formula, symmetry, theory, remark, alloy formation enthalpy from the Immm parent compounds Sr3SSe2 and Ca3SSe2 [meV per atom]
monoclinic Ca1 S1 Se2 Sr2, C2/c, rev-vdW-DF2, doubtful: it includes the strain energy of another functional's geometry, 13.15